DFT results

HISS gives tetragonal VNi6Bi [P4/mmm, no. 123] a density of states within about 0.2 eV of the Fermi level of 0.476 states/eV per atom. DFT-LDA predicts that hexagonal ScCuGe [P-62m, no. 189] has a density of states within about 0.2 eV of the Fermi level of 0.176 states/eV per atom. WC gives tetragonal TiZnIn2 [P4/mmm, no. 123] (on the lattice of ScZnIn2) a density of states within about 0.2 eV of the Fermi level of 0.431 states/eV per atom. BEEF-vdW gives trigonal NbTiPtSe6 [P3m1, no. 156] a density of states within about 0.2 eV of the Fermi level of 0.378 states/eV per atom. DFT-LDA gives Sr2AgIn3 [Cm] a density of states within about 0.2 eV of the Fermi level of 0.519 states/eV per atom. GGA-PBEsol gives monoclinic Ag4Al [C2/m, no. 12] (on the lattice of Ag4In) a density of states within about 0.2 eV of the Fermi level of 0.293 states/eV per atom, a Drude plasma energy (mean over directions) of 7.956 eV and a resistivity times mean free path, ρλ (mean over directions) of 9.637 10⁻¹⁶ Ω m². HSE gives rhombohedral Ca2Cu3Sb [R-3m, no. 166] (on the lattice of Ca2Pd3Sb) a density of states within about 0.2 eV of the Fermi level of 0.405 states/eV per atom. PBEsol+SOC predicts that VClBr3 [Pmn21] (at 4 GPa) has a density of states within about 0.2 eV of the Fermi level of 0.817 states/eV per atom, a largest spin moment on one atom of 1.007 μB and a largest orbital moment on one atom, in size of 0.020 μB. r²SCAN+D3(BJ) predicts that tetragonal Nb3Au2 [I4/mmm, no. 139] (+3% uniaxial strain along [100]) has a density of states within about 0.2 eV of the Fermi level of 0.637 states/eV per atom, an energy relative to the unstrained cell of 6.317 meV/atom and a uniaxial stress, positive in tension of 3.817 GPa. r²SCAN gives trigonal ZrMo2SiC4 [P3m1, no. 156] (-1% biaxial strain in the (10-10) plane) a density of states within about 0.2 eV of the Fermi level of 0.321 states/eV per atom, an energy relative to the unstrained cell of 2.354 meV/atom and a mean in-plane stress, positive in tension of -2.873 GPa. AM05 gives tetragonal Ti2MoZn3 [P4/mmm, no. 123] a density of states within about 0.2 eV of the Fermi level of 0.842 states/eV per atom. GGA-PBEsol gives orthorhombic Co4CuAgAl2 [Cmmm, no. 65] (+3% biaxial strain in the (001) plane) a density of states within about 0.2 eV of the Fermi level of 1.260 states/eV per atom, a spin polarisation near the Fermi level of -74.65 %, a largest spin moment on one atom of 1.159 μB, an energy relative to the unstrained cell of 14.63 meV/atom and a mean in-plane stress, positive in tension of 6.430 GPa. r²SCAN gives cubic Sc2CuPd [Fm-3m, no. 225] a density of states within about 0.2 eV of the Fermi level of 0.673 states/eV per atom, a mean Fermi velocity of 5.423 10⁵ m/s, a Drude plasma energy (mean over directions) of 5.843 eV and a resistivity times mean free path, ρλ (mean over directions) of 8.584 10⁻¹⁶ Ω m². GGA-PBEsol gives monoclinic InGa2BSb4 [Pm, no. 6] a density of states within about 0.2 eV of the Fermi level of 0.068 states/eV per atom, a shear modulus (Hill average) of 30.00 GPa, a Young's modulus (Hill average) of 76.22 GPa, a Poisson's ratio (Hill average) of 0.270, a Vickers hardness (empirical estimate) of 4.530 GPa and a longitudinal speed of sound in a polycrystal of 4.064 km/s. WC gives cubic HfNiBi [F-43m, no. 216] (-3% biaxial strain in the (110) plane) a density of states within about 0.2 eV of the Fermi level of 0.569 states/eV per atom and a mean Fermi velocity of 4.776 10⁵ m/s. HSE gives orthorhombic MoAu3 [Pmmn, no. 59] a density of states within about 0.2 eV of the Fermi level of 0.426 states/eV per atom, a spin polarisation near the Fermi level of 19.61 % and a largest spin moment on one atom of 2.738 μB.